reaction Ir(CH2CHCHCH2)(Cp)* → Ir(CH2CHCHCH2)* + (Cp)* on Ir(211) precovered with 7.7 CO per nm², 1.82 nm² cell by rev-vdW-DF2 (remark: the barrier may be too high, as the path starts above the reactants' lowest state; DFT didn't follow the whole path) -> Ir–C distance in the transition state, breaking bond 2.14 Å, abs(ν_imag) at the TS, rigid slab 68 cm⁻¹, net adsorbate charge at the transition state from Bader analysis 0.16 e, ZPE correction to the forward barrier -0.15 eV